First-principles data

the LaPtBN(100) surface in P4/nmm (7.6 Å thick film) was studied in r2SCAN, where its specific surface energy equals 1.65 J m-2.
Within r2SCAN+D3(BJ), Sb substituting for Te in Cs2TeI4 in I4/mmm (1 in 4) (remark: doubtful: it includes the strain energy of another functional's geometry) is found to have an energy of substitution of 0.04 eV.
the BeZn3S4(100) surface in I-42m (13.1 Å thick film) was studied in PBEsol, where its ionisation energy equals 6.40 eV.
Within HSE06, CoCr2Se4 in C2/m is found to have a density of electronic states g(E) within roughly 0.2 eV on either side of the Fermi level of 0.205 states/eV per atom, a spin polarisation in the vicinity of the Fermi level of 87.76 % and a maximum local spin moment of 3.136 μ_B.
Within PBEsol, Nb2Mn3Al in P63/mmc is found to have a cell volume per atom of 13.3 A^3/atom.
Vanadium incorporated on the Ta sublattice in ordered Zr0.5Ti0.5TaSi4 in C2 (1 out of 6) was studied in PET-OMat-S (machine-learned potential), where its energy of substitution equals 0.15 eV.
Within r2SCAN+SOC, the (11-20) surface of Ba4CaTe5 in R-3m (4.8 Å film) (remark: doubtful: it includes the strain energy of another functional's geometry) is found to have a specific surface energy of 0.47 J m-2.
Within HSE06, the (10-10) surface of MnFeSi in P-62m (10.9 Å film) is found to have a density of electronic states g(E) within roughly 0.2 eV on either side of the Fermi level of 0.282 states/eV per atom, a spin polarisation in the vicinity of the Fermi level of -32.26 % and a maximum local spin moment of 3.834 μ_B.
Mn incorporated on the Bi sublattice (Mn_Bi) in La2BiSbTe2 in P-4m2 (1 out of 4) was studied in HSE06 (remark: doubtful: the moment doesn't fit the electron count, so bands are partly filled on this k-mesh), where its computed occupied-unoccupied gap equals 0.000 eV, its total magnetic moment per cell equals 5.007 μ_B and its maximum local spin moment equals 4.718 μ_B.
A 2D sheet of Y2OBr2 was studied in r2SCAN+D3(BJ)-ATM, where its computed largest gap near EF equals 1.976 eV and its computed occupied-unoccupied gap equals 0.158 eV.
Within r2SCAN+rVV10, Fe substituting for Mo (next to 6 S) in WMo3S6Te2 in P-6m2 (1 in 9) (remark: doubtful: the moment doesn't fit the electron count, so bands are partly filled on this k-mesh) is found to have a total magnetic moment per cell of 2.355 μ_B and a maximum local spin moment of 3.362 μ_B.
N substituting for O (next to 3 Li and 3 Nb) in Li3NbO4 in I-43m (1 in 16) was studied in mTASK, where its total magnetic moment per cell equals 1 μ_B and its maximum local spin moment equals 0.581 μ_B.
BaSrGe3 in Cmcm was studied in r2SCAN, where its cell volume per atom equals 28.6 A^3/atom.
Within LDA, the Cu3GeO4(110) surface in Pmn21 (8.3 Å thick film) (remark: doubtful) is found to have a work function of 5.99 eV.
Rh incorporated on the Sn sublattice (Rh_Sn) in ζ′-Au5Sn (1 out of 4) was studied in r2SCAN (remark: doubtful), where its energy of substitution equals 0.70 eV.
Within r2SCAN, Zn incorporated on the Mg sublattice (Zn_Mg) (site 1 of 2) in Mg3CrPt12 in P4/mmm (1 out of 6) is found to have a density of electronic states g(E) within roughly 0.4 eV on either side of the Fermi level of 0.811 states/eV per atom, a spin polarisation in the vicinity of the Fermi level of 12.16 %, a total magnetic moment per cell of 5.262 μ_B and a maximum local spin moment of 3.126 μ_B.
Within PET-OMat-S (machine-learned potential), a 2D sheet of SnGeTe3 in P-31m (layer count 1) (remark: doubtful: it includes the strain energy of another functional's geometry) is found to have a ΔHf of -0.13 eV atom⁻¹.
Within HSE06, a (11-20) film of FrZnBi (about 9 Å thick, with Sb for the outermost Bi) is found to have a CBM depth below vacuum of 2.42 eV.
A 2D sheet of At2Br in C2 (4 ML) was studied in r2SCAN+rVV10, where its mh* (harmonic average over directions) equals 1.140 m0.
Within HSE06, the K2LiScCl6(100) surface in I4/m (10.3 Å thick film) is found to have a CBM depth below vacuum of 2.94 eV.
Zr6IrTeSe in P-62c was studied in PBEsol, where its cell volume per atom equals 20.3 A^3/atom.
the MgZn6Ga2(010) surface in Immm (3.7 Å thick film) was studied in PBEsol, where its work function equals 4.03 eV.
The (11-20) surface of PdPbF6 in R-3m (3.7 Å film) was studied in r2SCAN+rVV10, where its CBM depth below vacuum equals 6.54 eV.
Within r2SCAN, the (110) surface of Cs2NbBr2I4 in C2/m (13.6 Å film) is found to have a specific surface energy of 0.10 J m-2.
Se incorporated on the Sn sublattice (Se_Sn) (site 2 of 2) in tin disulfide in R-3m (1 out of 12) was studied in HSEsol, where its computed largest gap near EF equals 1.769 eV and its computed occupied-unoccupied gap equals 1.769 eV. Experiment gives SnS2 (P-3m1) a band gap of 2.28 eV (single crystal, p-type, halogen-free vapor transport, 5% excess sulfur).
Within mBEEF, P incorporated on the S sublattice (P_S) in YAgSSe in R-3m (1 out of 8) is found to have a total magnetic moment per cell of 0.998 μ_B and a maximum local spin moment of 0.254 μ_B.
Within r2SCAN, Zn incorporated on the Cu sublattice (Zn_Cu) in copper cobalt germanium sulfide in I-42m (1 out of 8) (remark: not the ground state) is found to have an a-axis length of 5.276 Å, a lattice constant c of 10.49 Å, an average of the 4 shortest interatomic distances from the doping site of 2.325 Å and an atomic volume change ΔΩ/Ω0 of 0.624 %.
Within PBEsol, the (100) surface of Zr2CSi in Pmn21 (8.0 Å film) is found to have a specific surface energy of 1.76 J m-2.
Within HSE06, the Ag2CuIn4(001) surface in C2/m (10.8 Å thick film) is found to have a computed band-gap energy of 0.00 eV.
the PtAg2(10-11) surface in P-3m1 (11.4 Å thick film) was studied in r2SCAN, where its work function equals 4.56 eV.
Within LDA, the (100) surface of ScZr2Ni2 in P4/mbm (10.9 Å film) is found to have a density of electronic states g(E) within roughly 0.2 eV on either side of the Fermi level of 0.947 states/eV per atom.
Cs2KMoCl6 in Fm-3m was studied in revTPSS, where its mh* (harmonic average over directions) equals 3.540 m0 and its maximum local spin moment equals 2.420 μ_B.